Calculated properties

Crystal	Symmetry	Functional	Volume per atom [Å^3/atom]
BaFe<sub>2</sub>Al<sub>9</sub>	P6/mmm, No. 191	DFT (r2SCAN)	18